Calculated properties

We ran DFT (r2SCAN) on intermetallic Fe2Pt2PdNi2 [C2/m, No. 12] and found that its length of lattice vector a is 8.285 Å, its b-axis lattice constant is 3.779 Å, its c-axis lattice parameter is 5.949 Å, its density is 13.08 g cm⁻³, its average nearest-neighbor distance is 2.576 Å and its conventional unit cell angle β is 98.52 deg.